First-principles data

* orthorhombic perovskite strontium hafnate(100) surface (Pnma, no. 62), 5.8 Å thick layer: PBEsol mean distance to the nearest neighbour 2.068 Å, distance between the film's outermost nuclei 4.735 Å, shortest distance between two atoms 1.928 Å
* InSbTe<sub>3</sub>(010) surface (Cc, no. 9), 8.2 Å thick layer: PBE mean distance to the nearest neighbour 2.801 Å, distance between the film's outermost nuclei 7.462 Å, shortest distance between two atoms 2.714 Å
* tin monophosphide(100) surface (I4mm, no. 107), 9.7 Å thick layer: PBE mean distance to the nearest neighbour 2.615 Å, distance between the film's outermost nuclei 7.617 Å, shortest distance between two atoms 2.598 Å
* L12 Pd<sub>3</sub>Fe(111) surface, 4.5 Å thick layer: PBE mean distance to the nearest neighbour 2.582 Å, distance between the film's outermost nuclei 2.280 Å, shortest distance between two atoms 2.582 Å
* orthorhombic MgSiN2 (Pna21), (100) surface, 10.6 Å film: PBE mean distance to the nearest neighbour 1.790 Å, distance between the film's outermost nuclei 9.055 Å, shortest distance between two atoms 1.650 Å
* epsilon-FeSi-type nickel monosilicide(001) surface, 6.8 Å thick layer: PBE mean distance to the nearest neighbour 2.325 Å, distance between the film's outermost nuclei 5.356 Å, shortest distance between two atoms 2.293 Å
* bcc tantalum(111) surface, 13.3 Å thick layer: PBEsol mean distance to the nearest neighbour 2.737 Å, distance between the film's outermost nuclei 11.75 Å, shortest distance between two atoms 2.615 Å
* MnFeSe2 (P-4m2), sheet, 4 layers: rev-vdW-DF2 mean distance to the nearest neighbour 2.363 Å, height between the outermost atoms 20.34 Å, mean spacing of the layers 5.743 Å
* Au<sub>4</sub>Pd(001) surface (C2/m, no. 12), 6.0 Å thick layer: PBEsol mean distance to the nearest neighbour 2.760 Å, distance between the film's outermost nuclei 4.549 Å, shortest distance between two atoms 2.751 Å
* carbon (R-3m, no. 166), nanosheet, 5 monolayers: rev-vdW-DF2 mean distance to the nearest neighbour 1.423 Å, height between the outermost atoms 13.65 Å, mean spacing of the layers 3.413 Å
* PbSnSSe (R3m), (11-20) surface, 8.5 Å film: PBE mean distance to the nearest neighbour 2.718 Å, distance between the film's outermost nuclei 6.638 Å, shortest distance between two atoms 2.639 Å
* NbMo5 (Cmmm), (010) surface, 4.5 Å film: PBEsol mean distance to the nearest neighbour 2.539 Å, distance between the film's outermost nuclei 2.416 Å, shortest distance between two atoms 2.479 Å
* Bi2Sb2Se3Te3 (Cm), (010) surface, 6.3 Å film: PBE mean distance to the nearest neighbour 2.743 Å, distance between the film's outermost nuclei 4.377 Å, shortest distance between two atoms 2.478 Å
* AlGa<sub>2</sub>P<sub>3</sub>(11-20) surface (P3m1, no. 156), 5.8 Å thick layer: PBEsol mean distance to the nearest neighbour 2.337 Å, distance between the film's outermost nuclei 4.267 Å, shortest distance between two atoms 2.317 Å
* LiSbTe<sub>2</sub>(10-10) surface (P-3m1, no. 164), 14.8 Å thick layer: PBEsol mean distance to the nearest neighbour 2.889 Å, distance between the film's outermost nuclei 13.41 Å, shortest distance between two atoms 2.815 Å
* rutile HfO2 (P42/mnm), (001) surface, 8.0 Å film: PBEsol mean distance to the nearest neighbour 1.987 Å, distance between the film's outermost nuclei 6.354 Å, shortest distance between two atoms 1.935 Å
* ReCoB (Pnma), (100) surface, 8.3 Å film: PBEsol mean distance to the nearest neighbour 2.123 Å, distance between the film's outermost nuclei 7.672 Å, shortest distance between two atoms 1.975 Å
* rutile titanium dioxide(101) surface, 9.9 Å thick layer: PBEsol mean distance to the nearest neighbour 1.838 Å, distance between the film's outermost nuclei 8.876 Å, shortest distance between two atoms 1.811 Å
* zirconium ditelluride (P-3m1, no. 164), nanosheet, 5 monolayers: PBE+D3(BJ) mean distance to the nearest neighbour 2.889 Å, height between the outermost atoms 29.89 Å, mean spacing of the layers 6.557 Å
* YScN2 (P4/mmm), (110) surface, 7.1 Å film: PBE mean distance to the nearest neighbour 2.276 Å, distance between the film's outermost nuclei 4.779 Å, shortest distance between two atoms 2.187 Å
* CrB-type strontium monosilicide(001) surface (Cmcm, no. 63), 6.1 Å thick layer: PBE mean distance to the nearest neighbour 2.820 Å, distance between the film's outermost nuclei 4.455 Å, shortest distance between two atoms 2.380 Å
* AlIn<sub>2</sub>Cu<sub>3</sub>O<sub>6</sub>(100) surface (C2/m, no. 12), 21.4 Å thick layer: PBE mean distance to the nearest neighbour 1.902 Å, distance between the film's outermost nuclei 20.76 Å, shortest distance between two atoms 1.807 Å
* ditantalum nitride(110) surface (I4<sub>1</sub>/amd, no. 141), 6.2 Å thick layer: PBEsol mean distance to the nearest neighbour 2.034 Å, distance between the film's outermost nuclei 4.677 Å, shortest distance between two atoms 1.940 Å
* Al2PAs (R3m), (11-20) surface, 7.9 Å film: PBEsol mean distance to the nearest neighbour 2.367 Å, distance between the film's outermost nuclei 6.586 Å, shortest distance between two atoms 2.331 Å